La$_{2}$OS$_{2}$ [Cmc2$_{1}$]; DFT (r2SCAN); electrons per atom (filled shells, S 3p) 4.7; band centre from the valence band top (filled shells, S 3p) -1.28 eV
Na$_{6}$RhF$_{12}$ [P$\bar{1}$]; DFT (r2SCAN); electrons per atom (filled shells, Rh 4d) 6.4; band centre from the valence band top (filled shells, Rh 4d) -4.50 eV; electrons per atom (filled shells, F 2p) 5.6; band centre from the valence band top (filled shells, F 2p) -2.21 eV
MnIrP [Pnma]; DFT (r2SCAN); electrons per atom (filled shells, Mn 3d) 5.6; band centre from the Fermi level (filled shells, Mn 3d) -3.16 eV; electrons per atom (filled shells, Ir 5d) 8.0; band centre from the Fermi level (filled shells, Ir 5d) -4.15 eV; electrons per atom (filled shells, P 3p) 3.7; band centre from the Fermi level (filled shells, P 3p) -6.15 eV
C$_{16}$H$_{18}$N$_{2}$S$_{2}$ [P2$_{1}$/c]; r2SCAN+rVV10; electrons per atom (filled shells, S 3p) 3.7; band centre from the valence band top (filled shells, S 3p) -3.09 eV
lacunar spinel AlMo$_{4}$S$_{8}$ [F$\bar{4}$3m]; DFT (r2SCAN); electrons per atom (filled shells, Al 3p) 1.6; electrons per atom (filled shells, Mo 4d) 5.1; band centre from the valence band top (filled shells, Mo 4d) -2.89 eV; electrons per atom (filled shells, S 3p) 4.4; band centre from the valence band top (filled shells, S 3p) -3.73 eV
Sr2Pt4InAs3 [P-4m2]; DFT (r2SCAN); electrons per atom (filled shells, As 4s) 1.7; band centre from the Fermi level (filled shells, As 4s) -11.73 eV; electrons per atom (filled shells, As 4p) 3.7; band centre from the Fermi level (filled shells, As 4p) -4.32 eV
BaNiGe [P2$_{1}$3]; DFT (r2SCAN); electrons per atom (filled shells, Ge 4p) 3.6; band centre from the Fermi level (filled shells, Ge 4p) -2.30 eV
LiGa(PO$_{4}$)F [P$\bar{1}$]; DFT (r2SCAN); electrons per atom (filled shells, Ga 4s) 0.5; band centre from the valence band top (filled shells, Ga 4s) -7.47 eV; electrons per atom (filled shells, Ga 4p) 0.7; band centre from the valence band top (filled shells, Ga 4p) -5.27 eV; electrons per atom (filled shells, P 3p) 1.1; band centre from the valence band top (filled shells, P 3p) -4.99 eV
Au$_{5}$InTe [P4/mmm]; DFT (r2SCAN); electrons per atom (filled shells, Te 5s) 1.9; band centre from the Fermi level (filled shells, Te 5s) -11.67 eV; electrons per atom (filled shells, Te 5p) 4.4; band centre from the Fermi level (filled shells, Te 5p) -3.56 eV
Na$_{3}$Nd$_{2}$SbSe$_{6}$ [C2/m]; r2SCAN+rVV10; electrons per atom (filled shells, Nd 5d) 1.8; electrons per atom (filled shells, Sb 5s) 1.9; band centre from the valence band top (filled shells, Sb 5s) -7.77 eV; electrons per atom (filled shells, Sb 5p) 2.3; electrons per atom (filled shells, Se 4p) 4.8; band centre from the valence band top (filled shells, Se 4p) -1.84 eV
CaAg$_{6}$F$_{8}$ [R$\bar{3}$]; DFT (r2SCAN); electrons per atom (filled shells, Ag 4d) 9.9; band centre from the valence band top (filled shells, Ag 4d) -1.24 eV; electrons per atom (filled shells, F 2p) 5.7; band centre from the valence band top (filled shells, F 2p) -3.32 eV
C$_{9}$H$_{7}$FeO$_{4}$ [P$\bar{1}$]; r2SCAN+rVV10; electrons per atom (filled shells, Fe 3d) 6.8; band centre from the valence band top (filled shells, Fe 3d) -1.88 eV; electrons per atom (filled shells, H 1s) 0.7; band centre from the valence band top (filled shells, H 1s) -6.72 eV; electrons per atom (filled shells, C 2p) 2.6; band centre from the valence band top (filled shells, C 2p) -5.94 eV
PdAg12Au3 [P4/mmm]; DFT (r2SCAN); electrons per atom (filled shells, Pd 4d) 9.6; band centre from the Fermi level (filled shells, Pd 4d) -2.21 eV; electrons per atom (filled shells, Ag 4d) 9.9; band centre from the Fermi level (filled shells, Ag 4d) -4.68 eV; electrons per atom (filled shells, Au 5d) 9.8; band centre from the Fermi level (filled shells, Au 5d) -4.35 eV
Nb$_{2}$MnFe$_{3}$ [R$\bar{3}$m]; DFT (r2SCAN); electrons per atom (filled shells, Nb 4d) 4.4; band centre from the Fermi level (filled shells, Nb 4d) -2.24 eV; electrons per atom (filled shells, Mn 3d) 5.7; band centre from the Fermi level (filled shells, Mn 3d) -2.59 eV; electrons per atom (filled shells, Fe 3d) 6.7; band centre from the Fermi level (filled shells, Fe 3d) -2.74 eV
Ca2Ni4SnSb3 [P-4m2]; DFT (r2SCAN); electrons per atom (filled shells, Sb 5s) 1.7; band centre from the Fermi level (filled shells, Sb 5s) -10.10 eV; electrons per atom (filled shells, Sb 5p) 4.0; band centre from the Fermi level (filled shells, Sb 5p) -3.68 eV
YZrIr$_{2}$Ga$_{4}$ [Amm2]; DFT (r2SCAN); electrons per atom (filled shells, Y 4d) 2.1; band centre from the Fermi level (filled shells, Y 4d) -2.82 eV; electrons per atom (filled shells, Zr 4d) 2.9; band centre from the Fermi level (filled shells, Zr 4d) -2.22 eV; electrons per atom (filled shells, Ir 5d) 8.0; band centre from the Fermi level (filled shells, Ir 5d) -2.74 eV
C$_{15}$H$_{11}$ClLiN$_{3}$O$_{4}$ [P$\bar{1}$]; r2SCAN+rVV10; electrons per atom (filled shells, H 1s) 0.7; band centre from the valence band top (filled shells, H 1s) -5.88 eV; electrons per atom (filled shells, Cl 3p) 1.4; band centre from the valence band top (filled shells, Cl 3p) -8.20 eV
YSc$_{2}$Al [Immm]; DFT (r2SCAN); electrons per atom (filled shells, Y 4d) 2.2; band centre from the Fermi level (filled shells, Y 4d) -1.32 eV; electrons per atom (filled shells, Sc 3d) 1.8; band centre from the Fermi level (filled shells, Sc 3d) -0.92 eV; electrons per atom (filled shells, Al 3p) 2.5; band centre from the Fermi level (filled shells, Al 3p) -1.93 eV
CuBr [P6$_{3}$/mmc]; DFT (r2SCAN); electrons per atom (filled shells, Cu 3d) 9.8; band centre from the valence band top (filled shells, Cu 3d) -1.56 eV; electrons per atom (filled shells, Br 4p) 5.5; band centre from the valence band top (filled shells, Br 4p) -4.34 eV
Ba4Pt2Cl [R-3m]; r2SCAN+rVV10; electrons per atom (filled shells, Ba 5p) 6.0; band centre from the Fermi level (filled shells, Ba 5p) -14.16 eV; electrons per atom (filled shells, Pt 5d) 9.5; band centre from the Fermi level (filled shells, Pt 5d) -2.98 eV; electrons per atom (filled shells, Cl 3p) 5.8; band centre from the Fermi level (filled shells, Cl 3p) -5.97 eV
SrRh$_{2}$As$_{2}$ [P4/nmm]; DFT (r2SCAN); electrons per atom (filled shells, Rh 4d) 8.4; band centre from the Fermi level (filled shells, Rh 4d) -2.80 eV; electrons per atom (filled shells, As 4s) 1.6; band centre from the Fermi level (filled shells, As 4s) -11.82 eV; electrons per atom (filled shells, As 4p) 3.7; band centre from the Fermi level (filled shells, As 4p) -4.08 eV
CuIn$_{5}$Te$_{8}$ [P$\bar{4}$2m]; r2SCAN+rVV10; electrons per atom (filled shells, Cu 3d) 9.8; band centre from the valence band top (filled shells, Cu 3d) -1.74 eV; electrons per atom (filled shells, In 5s) 1.1; band centre from the valence band top (filled shells, In 5s) -6.25 eV; electrons per atom (filled shells, In 5p) 1.7; electrons per atom (filled shells, Te 5s) 1.7
HgAsO$_{3}$ [P$\bar{3}$1m]; DFT (r2SCAN); electrons per atom (filled shells, Hg 5d) 9.9; band centre from the valence band top (filled shells, Hg 5d) -4.71 eV; electrons per atom (filled shells, As 4s) 0.7; band centre from the valence band top (filled shells, As 4s) -10.05 eV; electrons per atom (filled shells, As 4p) 1.2; band centre from the valence band top (filled shells, As 4p) -5.87 eV
LaSc$_{2}$P$_{3}$ [P$\bar{3}$m1]; DFT (r2SCAN); electrons per atom (filled shells, La 5d) 2.1; electrons per atom (filled shells, La 4f) 0.2; band centre from the Fermi level (filled shells, La 4f) -1.56 eV; electrons per atom (filled shells, Sc 3d) 1.7; electrons per atom (filled shells, P 3p) 4.0; band centre from the Fermi level (filled shells, P 3p) -2.17 eV
NbCoAuZn [P4mm]; DFT (r2SCAN); electrons per atom (filled shells, Zn 3d) 10; band centre from the Fermi level (filled shells, Zn 3d) -7.48 eV
Cu$_{2}$TaGe [P4/mmm]; DFT (r2SCAN); electrons per atom (filled shells, Ge 4p) 3.1; band centre from the Fermi level (filled shells, Ge 4p) -4.36 eV
CoPtGe [P21/m]; DFT (r2SCAN); electrons per atom (filled shells, Co 3d) 7.8; band centre from the Fermi level (filled shells, Co 3d) -2.29 eV; electrons per atom (filled shells, Pt 5d) 9.0; band centre from the Fermi level (filled shells, Pt 5d) -3.83 eV; electrons per atom (filled shells, Ge 4s) 1.5; band centre from the Fermi level (filled shells, Ge 4s) -9.69 eV
Zr5CS5 [C2/m]; DFT (r2SCAN); electrons per atom (filled shells, Zr 4d) 3.0; electrons per atom (filled shells, C 2p) 3.3; band centre from the Fermi level (filled shells, C 2p) -3.97 eV; electrons per atom (filled shells, S 3p) 4.6; band centre from the Fermi level (filled shells, S 3p) -5.15 eV
YScNi$_{2}$Al$_{4}$ [Amm2]; DFT (r2SCAN); electrons per atom (filled shells, Y 4d) 2.3; band centre from the Fermi level (filled shells, Y 4d) -2.31 eV; electrons per atom (filled shells, Sc 3d) 1.8; band centre from the Fermi level (filled shells, Sc 3d) -1.76 eV; electrons per atom (filled shells, Ni 3d) 8.9; band centre from the Fermi level (filled shells, Ni 3d) -2.21 eV
Cs$_{3}$AgTe$_{2}$O$_{8}$ [P$\bar{3}$m1]; DFT (r2SCAN); electrons per atom (filled shells, Te 5p) 1.4; band centre from the valence band top (filled shells, Te 5p) -4.31 eV; electrons per atom (filled shells, O 2p) 5.0; band centre from the valence band top (filled shells, O 2p) -2.00 eV
Ba$_{2}$PdAg [P2$_{1}$/m]; DFT (r2SCAN); electrons per atom (filled shells, Ba 5p) 6.0; band centre from the Fermi level (filled shells, Ba 5p) -14.31 eV; electrons per atom (filled shells, Pd 4d) 9.7; band centre from the Fermi level (filled shells, Pd 4d) -2.58 eV; electrons per atom (filled shells, Ag 4d) 9.9; band centre from the Fermi level (filled shells, Ag 4d) -5.10 eV
TiCrAs2 [P-3m1]; DFT (r2SCAN); electrons per atom (filled shells, As 4p) 3.8; band centre from the Fermi level (filled shells, As 4p) -3.56 eV